HSE06 gives IrCo5 (P-62m) (+2.4% shear strain between [1-100] and [0001]) (remark: doubtful: the cell isn't fully relaxed) a density of electronic states g(E) within roughly 0.2 eV on either side of the Fermi level of 0.389 states/eV per atom, a near-E<sub>F</sub> spin polarization of -35.07 %, a largest local magnetic moment (spin contribution) of 2.180 μ_B, an E(ε) − E(0) of -5.134 meV/atom and a τ<sub>shear</sub> of 0.545 GPa.
SCAN predicts that ordered Hf<sub>2</sub>Sc<sub>0.5</sub>Ga<sub>0.5</sub>N (P-6m2) has a density of electronic states g(E) within roughly 0.2 eV on either side of the Fermi level of 0.475 states/eV per atom.
r2SCAN gives delafossite silver aluminate (R-3m) (remark: doubtful) a hole effective mass m<sub>h</sub>* harmonically averaged over directions of 1.174 m_e.
PBEsol gives ordered Cs<sub>1.5</sub>K<sub>0.5</sub>AgAs (Pm) (remark: doubtful) a static ε<sub>r</sub> of 12.9.